DFT results

With r²SCAN, we obtain for tetragonal Cu2GaScS4 [I-42m] (remark: without LO-TO splitting) a top zone-centre optical mode of 373 1/cm.